Crystal, Symmetry, Method, ΔE_hull [meV/atom], Cohesive energy (E_coh) [eV atom⁻¹], Theoretical density [g cm⁻³]
monoclinic C12H8O2S, "P21, monoclinic", r²SCAN+rVV10, 215, 5.34, 1.50